First-principles data

Q: What does B3LYP-D4/C-PCM with 12 explicit outer waters give for Ga(C₆H₈N₃O₂)(H₂O)₃²⁺ (aq) (octahedral, singlet, ligand bound by 1 amine N, 1 carboxyl O and 1 ring N, protonated at ring N; ligand, in any protonation state: L-histidinate)?
A: The mean gallium–carboxyl oxygen bond length is 2.023 angstrom, the avg. d(Ga–N_ring) is 2.034 angstrom, the mean gallium–amine nitrogen bond length is 2.060 angstrom, the mean Ga–O(water) bond distance is 2.013 angstrom, the number of hydrogen bonds accepted from the solute by outer-shell water molecules is 8 and the number of hydrogen bonds accepted from outer-sphere water molecules is 3.